Simulation summary

## ScCuTe2 (P-421m)
DFT (PBEsol) results
remark: doubtful: the gap is so narrow that the bands may be inverted
hole effective mass mh* harmonically averaged over directions: 0.258 m0